Computed values

r2SCAN+rVV10 predicts that a neutral H interstitial in Mn2O3 [Ia-3] (40-atom cell, O-rich) has a formation energy E_f of 1.88 eV.
DFT-HSE06 predicts that V_S^{0} (site 2 of 3) in NbS3Te3W2 [Cm] (27-atom host supercell, chemical potentials taken from the elemental phases) (remark: doubtful: it includes the strain energy of another functional's geometry) has a formation energy E_f of 3.19 eV.
optB86b-vdW gives V_Hf^{0} in Hf3S5Te [P31m] (54-atom host supercell, chemical potentials taken from the elemental phases) (remark: doubtful: it includes the strain energy of another functional's geometry) a formation energy E_f of 6.61 eV.
DFT-PBEsol gives a neutral Br-on-Sb antisite in La5Sb3Br [P63/mcm] (36-atom cell, from the pure elements) a formation energy E_f of 0.28 eV.